DFT results

the Mo(allyl)Cp(CO)2/O2/H2 thermal ALD process for Mo on Mo(110) (doses: 10 Pa for 2 s then 100 Pa for 10 s then 100 Pa for 10 s, with 5 s purges) was studied in a mean-field microkinetic model on optB88-vdW//rev-vdW-DF2 (worse than guessing on published processes) (remark: this model missed its lab check; the precursor already loosens a ligand as it lands; the model has no sink for the precursor's carbon, so any that stays limits growth; saturation is unsure, as dense layers rebuild the surface; no growth of Mo, with solid MoO2 favoured; that may be false, as this functional puts deposition too far uphill), where its net growth per cycle (GPC) of Mo at 100 °C equals 0.00 atoms/nm² and its net growth per cycle (GPC) of Mo at 200 °C equals 0.00 atoms/nm².
thermal ABC-type ALD of MoSi2 (A = MoCl5, B = SiH4, C = H2) on Si-terminated tetragonal MoSi2(112) (doses: 10 Pa for 2 s then 100 Pa for 10 s then 100 Pa for 10 s, with 5 s purges) was studied in a mean-field microkinetic model on r2SCAN+rVV10//rev-vdW-DF2 (worse than guessing on published processes) (remark: this model missed its lab check; some by-products' volatility is assumed; saturation is unsure, as dense layers rebuild the surface; etching; that may be false, as this functional puts deposition too far uphill; the amount may depend on the film's assumed reach), where its net growth per cycle (GPC) of Mo at 300 °C equals -4.1 atoms/nm², its net growth per cycle (GPC) of Si at 300 °C equals -8.2 atoms/nm², its net growth per cycle (GPC) of Mo at 400 °C equals -5.0 atoms/nm² and its net growth per cycle (GPC) of Si at 400 °C equals -10 atoms/nm².